Calculated properties

HSE06 gives a nitrogen–nitrogen defect pair (N_O–N_O) in beta-Ga2O3 (C2/m) (charge +1, spin 1/2, on the O site with 3 Ga at a mean 1.87 Å and the O site with 3 Ga at a mean 1.87 Å, about C2h symmetry, nucleus: Ga with 5 O at 1.90 to 2.08 Å and 1 N at 2.30 Å, 2.3 Å from the atom with the most spin, mean of 2 alike) (remark: this charge is never the stable one; the isotropic part lacks core polarization) a principal value of A(⁶⁹Ga) closest to zero of 55.4 MHz, an intermediate-magnitude principal value of the ⁶⁹Ga hyperfine tensor of 56.9 MHz and a gallium-69 hyperfine parameter along the principal axis of strongest coupling of 89.3 MHz.
HSE06 gives B on Ga's site next to a vacancy of Ga in wurtzite GaN (P63mc) (charge 0, spin 3/2, about C1 symmetry, nucleus: Ga with 4 N at 1.92 to 2.00 Å, 2.0 Å from the atom with the most spin) (remark: the isotropic part lacks core polarization) a principal value of A(⁶⁹Ga) closest to zero of -29.6 MHz, an intermediate-magnitude principal value of the ⁶⁹Ga hyperfine tensor of -31.8 MHz and a gallium-69 hyperfine parameter along the principal axis of strongest coupling of -33.6 MHz.